Simulation summary

Ba substituting for K in Cs2KRhCl6 in Fm-3m (1 in 4) was studied in LDA, where its total magnetization of the cell equals 0.997 μ_B and its maximum atom-resolved spin moment equals 0.208 μ_B.

Neutral hydrogen in an interstitial position (H_i) in RuCoCu2Al6 in P3m1, no. 156 (30-atom cell, μi = μi(pure element)) was studied in PET-OMat-S (machine-learned potential), where its formation energy E_f equals 0.06 eV.